First-principles data

The reaction SiH2(NEt2)2 → C8H21N2Si* + H* (by C-H scission; SiH2(NEt2)2 = bis(diethylamino)silane) at a full inhibitor layer of butanethiol (bound by BuSH → C4H9S* + ½ H2; 5.7 per nm²) on bare ruthenium(0001) (at a gas pressure of 10 Pa, in a 1.57 nm² simulation cell) was studied in transition-state theory on optB88-vdW//r2SCAN+rVV10 (remark: not checked against measurements; a higher saddle may lie on the way; an unconfirmed saddle; the inhibitors move aside, over an unknown barrier; with estimated vibrations), where its Arrhenius activation energy of the reaction from the adsorbed state (250 °C) equals 3.04 eV, its log10 of the rate constant of the reaction from the adsorbed state in s⁻¹ (250 °C) equals -17.8, its log10 of the reverse rate constant in s⁻¹ (250 °C) equals 9.7 and its log10 of the reaction probability per collision (250 °C) equals -30.0.

The reaction Co(CO)3(NO) → Co(CO)2(NO)* + CO* at a full inhibitor layer of aniline (bound by aniline → C6H6N* + ½ H2; 5.4 per nm²), less one molecule per cell, on bare copper(111) (at a gas pressure of 10 Pa, in a 1.48 nm² simulation cell) was studied in transition-state theory on r2SCAN+rVV10 (remark: not checked against measurements; the top may be a constrained point on the way into the layer; with estimated vibrations), where its Arrhenius activation energy of the reaction from the adsorbed state (250 °C) equals 1.16 eV, its log10 of the prefactor of the reaction from the adsorbed state in s⁻¹ (250 °C) equals 12.5, its log10 of the rate constant of the reaction from the adsorbed state in s⁻¹ (250 °C) equals 1.4, its log10 of the reverse rate constant in s⁻¹ (250 °C) equals 10.3 and its log10 of the forward rate per site in s⁻¹, ignoring the reverse reaction (250 °C) equals -9.7.

Within transition-state theory on rev-vdW-DF2//r2SCAN+rVV10, the reaction Ru(EtCp)(NC4H4) → C11H12NRu* + H* (by C-H scission, on the surface's metal atoms; Ru(EtCp)(NC4H4) = (ethylcyclopentadienyl)(pyrrolyl)ruthenium) at a full inhibitor layer of butanethiol (bound by BuSH → C4H9S* + ½ H2; 5.6 per nm²) on bare TiN(100) (1.78 nm² cell, gas at 10 Pa) (remark: not checked against measurements; a structure isn't fully relaxed; from a constrained structure, not a true saddle; its electronic state is in doubt; the inhibitors move aside, over an unknown barrier; the reference layer relaxed to a lower form; with estimated vibrations) is found to have a Arrhenius activation energy of the reaction from the adsorbed state (250 °C) of 6.30 eV and a log10 of the rate constant of the reaction from the adsorbed state in s⁻¹ (250 °C) of -47.6.

The reaction O-H* + ZrCl4 → O-ZrCl3* + HCl at a full inhibitor layer of aniline (bound by aniline + OH* → C6H6N* + H2O; 4.2 per nm²), less one molecule per cell, on amorphous HfO2 with 6.7 OH per nm² (1.19 nm² cell, gas at 10 Pa) was studied in transition-state theory on HSE06-D3(BJ)//r2SCAN+rVV10 (remark: not checked against measurements; one patch of a glass that a learned potential made; with estimated vibrations), where its Arrhenius activation energy of the reaction from the adsorbed state (250 °C) equals 1.29 eV, its log10 of the rate constant of the reaction from the adsorbed state in s⁻¹ (250 °C) equals 0.6, its log10 of the reverse rate constant in s⁻¹ (250 °C) equals 11.1 and its log10 of the reaction probability per collision (250 °C) equals 0.0.

The reaction Ru(dmbd)(CO)3 → Ru(dmbd)(CO)2* + CO (Ru(dmbd)(CO)3 = tricarbonyl(2,3-dimethylbutadiene)ruthenium) on Si(100)-2×1 fully covered by H–Si–Si–OH dimers with the same orientation along the row (at a gas pressure of 10 Pa, in a 1.18 nm² simulation cell) was studied in transition-state theory on r2SCAN+rVV10 (remark: this method missed its lab check on sticking probabilities; with estimated vibrations), where its Arrhenius activation energy of the reaction from the adsorbed state (250 °C) equals 1.69 eV, its log10 of the prefactor of the reaction from the adsorbed state in s⁻¹ (250 °C) equals 13.2, its log10 of the rate constant of the reaction from the adsorbed state in s⁻¹ (250 °C) equals -3.1, its log10 of the reverse rate constant in s⁻¹ (250 °C) equals 10.5 and its log10 of the reaction probability per collision (250 °C) equals -15.6.

Within transition-state theory on ωB97M-V//r2SCAN+rVV10, the reaction Cl* + Hf(MeCp)2Me(OMe) → OMe* + Hf(MeCp)2MeCl (Hf(MeCp)2Me(OMe) = methoxo(methyl)bis(methylcyclopentadienyl)hafnium) on (101) face of α-cristobalite (SiO$_{2}$) bearing 4.9 chlorine atoms per square nanometer (at a gas pressure of 10 Pa, in a 1.63 nm² simulation cell) (remark: r2SCAN+rVV10 missed its lab check on sticking probabilities; a higher saddle may lie on the way; an unconfirmed saddle; from a constrained structure, not a true saddle) is found to have a Arrhenius activation energy of the reaction from the adsorbed state (250 °C) of 0.80 eV, a log10 of the rate constant of the reaction from the adsorbed state in s⁻¹ (250 °C) of 2.5, a log10 of the reverse rate constant in s⁻¹ (250 °C) of -1.8 and a log10 of the reaction probability per collision (250 °C) of -9.6.

The reaction C6H5* + H2 → C6H6 + H* at a full inhibitor layer of C6H6 (bound by C6H6 → C6H5* + ½ H2; 2.6 per nm²) on bare molybdenum(110) (at a gas pressure of 10 Pa, in a 1.54 nm² simulation cell) was studied in transition-state theory on rev-vdW-DF2//r2SCAN+rVV10 (remark: r2SCAN+rVV10 missed its lab check on layers' densities and losses; a lower path may exist), where its Arrhenius activation energy of the reaction from the adsorbed state (250 °C) equals 0.53 eV, its log10 of the rate constant of the reaction from the adsorbed state in s⁻¹ (250 °C) equals 6.3, its log10 of the reverse rate constant in s⁻¹ (250 °C) equals 0.6 and its log10 of the reaction probability per collision (250 °C) equals -9.9.

Within transition-state theory on rev-vdW-DF2//r2SCAN+rVV10, the reaction [C4H9S]* + MoCl5 → Cl* + [C4H9S]MoCl4 at a full inhibitor layer of butanethiol (bound by BuSH → C4H9S* + ½ H2; 5.4 per nm²) on bare platinum(111) (at a gas pressure of 10 Pa, in a 1.67 nm² simulation cell) (remark: not checked against measurements; a lower path may exist; each molecule is taken to wait as the bound ion; from a constrained structure, not a true saddle; the adsorbed precursor is ionized, so this holds only at about one per cell; the top may be a constrained point on the way into the layer; with estimated vibrations) is found to have a Arrhenius activation energy of the reaction from the adsorbed state (400 °C) of 2.35 eV and a log10 of the rate constant of the reaction from the adsorbed state in s⁻¹ (400 °C) of -5.7.

The reaction [C6H5N]H* + Ru(EtCp)2 → [C6H5N]Ru(EtCp)* + EtCpH (Ru(EtCp)2 = bis(ethylcyclopentadienyl)ruthenium) at a full inhibitor layer of aniline (bound by aniline → C6H6N* + H*; 2.7 per nm²), less one molecule per cell, on clean amorphous Al$_{2}$O$_{3}$ (at a gas pressure of 10 Pa, in a 1.11 nm² simulation cell) was studied in transition-state theory on rev-vdW-DF2//r2SCAN+rVV10 (remark: not checked against measurements; crowded by its periodic images; one patch of a glass that a learned potential made; with estimated vibrations), where its Arrhenius activation energy of the reaction from the adsorbed state (250 °C) equals 3.59 eV and its log10 of the rate constant of the reaction from the adsorbed state in s⁻¹ (250 °C) equals -20.9.

Within transition-state theory on rev-vdW-DF2//r2SCAN+rVV10, the reaction EtOH → OEt* + H* (by O-H scission, on the surface's metal atoms; EtOH = ethanol) on clean distorted cubic-phase TaN(100) (at a gas pressure of 10 Pa, in a 1.54 nm² simulation cell) (remark: this method missed its lab check on sticking probabilities; a structure isn't fully relaxed; its electronic state is in doubt; the ideal slab's distortion is peculiar to this cell) is found to have a Arrhenius activation energy of the reaction from the adsorbed state (250 °C) of 0.54 eV, a log10 of the rate constant of the reaction from the adsorbed state in s⁻¹ (250 °C) of 7.8, a log10 of the reverse rate constant in s⁻¹ (250 °C) of -4.3 and a log10 of the reaction probability per collision (250 °C) of -0.2.

The reaction C4H10O3P* + H2 → BuPO3H2 + H* at a full inhibitor layer of butylphosphonic acid (bound by BuPO3H2 + OH* → PC4H10O3* + H2O; 1.4 per nm²) on amorphous WO3 with 4.1 OH per nm² (a model of tungsten's native oxide) (1.46 nm² cell, gas at 10 Pa) was studied in transition-state theory on rev-vdW-DF2//r2SCAN+rVV10 (remark: r2SCAN+rVV10 missed its lab check on layers' densities and losses; a lower path may exist; one patch of a glass that a learned potential made), where its Arrhenius activation energy of the reaction from the adsorbed state (250 °C) equals 2.14 eV, its log10 of the rate constant of the reaction from the adsorbed state in s⁻¹ (250 °C) equals -10.1, its log10 of the reverse rate constant in s⁻¹ (250 °C) equals 6.7 and its log10 of the reaction probability per collision (250 °C) equals -23.5.

The reaction O-H* + Ru(acac)3 → O-Ru(acac)2* + Hacac (Ru(acac)3 = tris(acetylacetonato)ruthenium) on hydroxylated ($\bar{1}$11) surface of monoclinic ZrO$_{2}$, with 4.5 bridging OH groups per nm² (at a gas pressure of 10 Pa, in a 1.33 nm² simulation cell) was studied in transition-state theory on optB88-vdW//r2SCAN+rVV10 (remark: r2SCAN+rVV10 missed its lab check on sticking probabilities; a lower, reacted state exists; crowded by its periodic images), where its Arrhenius activation energy of the reaction from the adsorbed state (250 °C) equals 0.82 eV, its log10 of the rate constant of the reaction from the adsorbed state in s⁻¹ (250 °C) equals 4.4, its log10 of the reverse rate constant in s⁻¹ (250 °C) equals 4.0 and its log10 of the reaction probability per collision (250 °C) equals -2.9.

Within transition-state theory on r2SCAN+rVV10, the reaction Ru(dmbd)(CO)3 → Ru(dmbd)(CO)2* + CO (Ru(dmbd)(CO)3 = tricarbonyl(2,3-dimethylbutadiene)ruthenium) on (0001) face of beta-Si$_{3}$N$_{4}$ carrying 6.0 silicon-hydrogen bonds and 6.0 NH groups per square nanometre (at a gas pressure of 10 Pa, in a 1.50 nm² simulation cell) (remark: this method missed its lab check on sticking probabilities) is found to have a Arrhenius activation energy of the reaction from the adsorbed state (250 °C) of 2.33 eV, a log10 of the prefactor of the reaction from the adsorbed state in s⁻¹ (250 °C) of 14.3, a log10 of the rate constant of the reaction from the adsorbed state in s⁻¹ (250 °C) of -8.1, a log10 of the reverse rate constant in s⁻¹ (250 °C) of 8.6 and a log10 of the reaction probability per collision (250 °C) of -21.2.